Computed values

We ran an independent-particle absorption spectrum (r2SCAN+U+rVV10) on MoLi2Br6 (R-3, No. 148) and found that its limiting solar efficiency of a film 30 nm thick is 3.4 %.